DFT results

At the r2SCAN on r2SCAN+rVV10 geometries level, a Cl atom (bonded to Si of the surface) of reacted HCl (split into Cl (on Si) and H (on N)) on bare β-Si3N4(10-10) (coverage 0.76 per nm²) (remark: other products may be lower) shows an atoms-in-molecules (AIM) charge on Cl in the ground state of -0.76 e, an atoms-in-molecules (AIM) charge on Cl with the core vacancy present and its charge counted of 0.03 e and an adsorbate's uptake of Bader electrons in response to core ionisation (overstates the charge transfer) of 0.21. According to r2SCAN on r2SCAN+rVV10 geometries, a Cl atom (bonded to Nb) of intact adsorbed NbCl5 on clean Ir(111) (coverage = 0.98/nm2) has an atoms-in-molecules (AIM) charge on Cl in the ground state of -0.52 e.